Calculated properties

compound & symmetry & case & theory & density of electronic states g(E) within roughly 0.4 eV on either side of the Fermi level [states/eV per atom] \\
\hline
rhombohedral Mg₂ScAu₄Al & R-3m, rhombohedral & neutral antisite Au on the Al sublattice (Au_Al), simulation box of 32 atoms & DFT-HSE06 & 0.337 \\